{"formula": "ZnTe (F-43m) with Br on 6.25% of the Te sites (1.1×10²¹ cm⁻³)", "case": "periodic array of neutral dopants, at the undoped r2SCAN+rVV10 lattice, no spin-orbit coupling", "xc": "DFT-r2SCAN", "remark": "the same calculation in HSE06 missed its lab check; the sampled k-points may miss some valleys", "blue shift of the absorption edge of the undoped host at the same electron concentration in jellium [eV]": 0.759, "optical mass m_opt with the donors replaced by host atoms and jellium at the same free-electron count [m_0]": 0.282, "intraband plasma frequency of the pure host at equal electron doping with a homogeneous neutralizing background [eV]": 2.33}
{"formula": "ZnSe (F-43m) with Br on 6.25% of the Se sites (1.4×10²¹ cm⁻³)", "case": "periodic array of neutral dopants, at the undoped r2SCAN lattice, no spin-orbit coupling", "xc": "HSE06 on r2SCAN geometries", "remark": "this method missed its lab check; the sampled k-points may miss some valleys", "blue shift of the absorption edge of the undoped host at the same electron concentration in jellium [eV]": 1.495, "optical mass m_opt with the donors replaced by host atoms and jellium at the same free-electron count [m_0]": 0.388, "intraband plasma frequency of the pure host at equal electron doping with a homogeneous neutralizing background [eV]": 2.21}
{"formula": "Br-doped In2O3 (Ia-3, 9.5×10²⁰ cm⁻³, 2.08% of O sites substituted)", "case": "periodic array of neutral dopants, at the undoped r2SCAN lattice, no spin-orbit coupling", "xc": "LAK on r2SCAN geometries", "remark": "the same calculation in HSE06 missed its lab check", "Burstein–Moss shift of the undoped host at the same electron concentration in the rigid-band approximation [eV]": 1.184, "electron effective mass from the plasma frequency (undoped host, rigid bands, same n) [m_0]": 0.392, "unscreened plasma energy of the undoped host in the rigid-band approximation at the same electron concentration [eV]": 1.83}
{"formula": "bulk InSb (F-43m) in which 6.25% of the indium sites are occupied by silicon (impurity density 9.0×10²⁰ cm⁻³)", "case": "periodic array of neutral dopants, at the undoped r2SCAN+rVV10 lattice, no spin-orbit coupling", "xc": "LAK on r2SCAN geometries", "remark": "the same calculation in HSE06 missed its lab check", "Burstein–Moss shift of the undoped host at the same electron concentration in the rigid-band approximation [eV]": 1.071, "electron effective mass from the plasma frequency (undoped host, rigid bands, same n) [m_0]": 0.210, "unscreened plasma energy of the undoped host in the rigid-band approximation at the same electron concentration [eV]": 2.43}
{"formula": "γ-InSe (R3m) with P on 3.12% of the Se sites (5.3×10²⁰ cm⁻³)", "case": "bulk layered crystal, periodic array of neutral dopants, site beside 3 In (in its layer's lower half, along z), at the undoped r2SCAN+rVV10 lattice, site symmetry 3m, no spin-orbit coupling", "xc": "r2SCAN on r2SCAN+rVV10 geometries", "remark": "the same calculation in HSE06 missed its lab check; another form is close in energy, and other methods may prefer it", "shift of the absorption edge to higher energy [eV]": 0.506, "hole conductivity effective mass [m_0]": 0.556, "unscreened plasma energy ħω_p [eV]": 1.15}
{"formula": "MgZnO2 (Pmc21) with 6.25% of the Mg sites occupied by Ga (1.3×10²¹ cm⁻³)", "case": "ordered alloy, periodic array of neutral dopants, at the undoped r2SCAN lattice, no spin-orbit coupling", "xc": "TASK on r2SCAN geometries", "remark": "the same calculation in HSE06 missed its lab check", "Burstein–Moss shift of the undoped host at the same electron concentration in the rigid-band approximation [eV]": 1.032, "electron effective mass from the plasma frequency (undoped host, rigid bands, same n) [m_0]": 0.515, "unscreened plasma energy of the undoped host in the rigid-band approximation at the same electron concentration [eV]": 1.88}
{"formula": "MgZnO2 (Pmc21) with 6.25% of the O sites occupied by F (2.6×10²¹ cm⁻³)", "case": "ordered alloy, periodic array of neutral dopants, site beside 2 Mg and 2 Zn, at the undoped r2SCAN lattice, site symmetry m, no spin-orbit coupling", "xc": "DFT-r2SCAN", "remark": "the same calculation in HSE06 missed its lab check; another form is close in energy, and other methods may prefer it", "Burstein–Moss shift of the undoped host at the same electron concentration in the rigid-band approximation [eV]": 1.588, "electron effective mass from the plasma frequency (undoped host, rigid bands, same n) [m_0]": 0.601, "unscreened plasma energy of the undoped host in the rigid-band approximation at the same electron concentration [eV]": 2.46}
{"formula": "wurtzite CdSe (P63mc) with I on 2.78% of the Se sites (4.9×10²⁰ cm⁻³)", "case": "periodic array of neutral dopants, at the undoped r2SCAN+rVV10 lattice, no spin-orbit coupling", "xc": "DFT-r2SCAN", "remark": "the same calculation in HSE06 missed its lab check", "Burstein–Moss shift of the undoped host at the same electron concentration in the rigid-band approximation [eV]": 1.240, "electron effective mass from the plasma frequency (undoped host, rigid bands, same n) [m_0]": 0.333, "unscreened plasma energy of the undoped host in the rigid-band approximation at the same electron concentration [eV]": 1.42}
{"formula": "germanium (space group Fd-3m) with a substitutional beryllium concentration of 1.4×10²¹ atoms/cm³ (3.12 at.%)", "case": "periodic array of neutral dopants, at the undoped r2SCAN lattice, no spin-orbit coupling, conduction band edge taken at L", "xc": "DFT-r2SCAN", "remark": "the same calculation in HSE06 missed its lab check", "shift of the absorption edge to higher energy [eV]": 1.367, "hole conductivity effective mass [m_0]": 0.361, "unscreened plasma energy ħω_p [eV]": 3.23}
{"formula": "InN (P63mc) with C on 6.25% of the In sites (2.0×10²¹ cm⁻³)", "case": "periodic array of neutral dopants, at the undoped r2SCAN lattice, site symmetry m, no spin-orbit coupling", "xc": "DFT-r2SCAN", "remark": "the same calculation in HSE06 missed its lab check; the host is distorted throughout the cell", "Burstein–Moss shift of the undoped host at the same electron concentration in the rigid-band approximation [eV]": 2.332, "electron effective mass from the plasma frequency (undoped host, rigid bands, same n) [m_0]": 0.576, "unscreened plasma energy of the undoped host in the rigid-band approximation at the same electron concentration [eV]": 2.19}
{"formula": "GaAlAs2 (P-4m2) with Mg on 3.12% of the Ga sites (3.4×10²⁰ cm⁻³)", "case": "ordered alloy, periodic array of neutral dopants, at the undoped r2SCAN lattice, no spin-orbit coupling", "xc": "DFT-r2SCAN", "remark": "the same calculation in HSE06 missed its lab check", "ΔEBM (pristine host, rigid-band model, equal hole density) [eV]": 0.169, "rigid-band optical mass of the undoped host at the same hole density [m_0]": 0.467, "unscreened plasma energy of the undoped host in the rigid-band approximation at the same hole concentration [eV]": 1.00}
{"formula": "InGaZnO4 (R3m) with Ta on 4% of the In sites (4.9×10²⁰ cm⁻³)", "case": "crystal with Ga and Zn in separate layers, periodic array of neutral dopants, at the undoped r2SCAN lattice, no spin-orbit coupling", "xc": "TASK on r2SCAN geometries", "remark": "the same calculation in HSE06 missed its lab check", "Burstein–Moss shift of the undoped host at the same electron concentration in the rigid-band approximation [eV]": 1.058, "electron effective mass from the plasma frequency (undoped host, rigid bands, same n) [m_0]": 0.424, "unscreened plasma energy of the undoped host in the rigid-band approximation at the same electron concentration [eV]": 1.79}
{"formula": "ZnO (P63mc) with Nb on 1.39% of the Zn sites (5.9×10²⁰ cm⁻³)", "case": "periodic array of neutral dopants, at the undoped r2SCAN lattice, site symmetry m, no spin-orbit coupling", "xc": "DFT-r2SCAN", "remark": "the same calculation in HSE06 missed its lab check; another form is close in energy, and other methods may prefer it", "Burstein–Moss shift of the undoped host at the same electron concentration in the rigid-band approximation [eV]": 1.353, "electron effective mass from the plasma frequency (undoped host, rigid bands, same n) [m_0]": 0.470, "unscreened plasma energy of the undoped host in the rigid-band approximation at the same electron concentration [eV]": 1.86}
{"formula": "Ce-doped InGaZnO4 (R3m, 11.1% of Zn sites substituted, 1.4×10²¹ cm⁻³)", "case": "crystal with Ga and Zn in separate layers, periodic array of neutral dopants, at the undoped r2SCAN lattice, no spin-orbit coupling", "xc": "HSE06 on r2SCAN geometries", "remark": "this method missed its lab check", "Burstein–Moss shift of the undoped host at the same electron concentration in the rigid-band approximation [eV]": 1.341, "electron effective mass from the plasma frequency (undoped host, rigid bands, same n) [m_0]": 0.455, "unscreened plasma energy of the undoped host in the rigid-band approximation at the same electron concentration [eV]": 2.03}
{"formula": "bulk GaSb (F-43m) in which 3.12% of the antimony sites are occupied by tin (impurity density 5.5×10²⁰ cm⁻³)", "case": "periodic array of neutral dopants, at the undoped r2SCAN+rVV10 lattice, no spin-orbit coupling", "xc": "DFT-r2SCAN", "remark": "the same calculation in HSE06 missed its lab check", "ΔEBM (pristine host, rigid-band model, equal hole density) [eV]": 0.487, "rigid-band optical mass of the undoped host at the same hole density [m_0]": 0.320, "unscreened plasma energy of the undoped host in the rigid-band approximation at the same hole concentration [eV]": 1.54}
{"formula": "bulk ZnTe (F-43m) in which 3.12% of the tellurium sites are occupied by arsenic (impurity density 5.6×10²⁰ cm⁻³)", "case": "periodic array of neutral dopants, at the undoped r2SCAN+rVV10 lattice, no spin-orbit coupling", "xc": "LAK on r2SCAN geometries", "remark": "the same calculation in HSE06 missed its lab check", "ΔEBM (pristine host, rigid-band model, equal hole density) [eV]": 0.291, "rigid-band optical mass of the undoped host at the same hole density [m_0]": 0.528, "unscreened plasma energy of the undoped host in the rigid-band approximation at the same hole concentration [eV]": 1.21}